At the r2SCAN level, BeCd2MgSe2Te2 (#35) shows a directional harmonic mean hole mass ⟨1/mh*⟩⁻¹ of 0.363 m_e, an ω_max(Γ) of the simulation cell of 412.9 1/cm and a mixing energy relative to BeMgCd2Te4 and BeMgCd2Se4 in the P-42m structure of 20.82 meV atom⁻¹.